We ran HSE06 on r²SCAN geometries on an O atom (bonded to 2 In, 1 Ga and 1 Zn; 3.87 Å from the defect) at an O vacancy holding one H (charge +1; as H on metal; the missing O was bonded to 1 In, 1 Ga and 1 Zn; nearest metals In at 1.9 Å, Ga at 2.3 Å, Zn at 2.4 Å, In at 2.8 Å and In at 3.4 Å) in InGaZnO4 in the amorphous phase (remark: such values missed their lab check; a learned potential made the glass) and found that its quadrupole coupling C_Q of ¹⁷O is -2.36 MHz.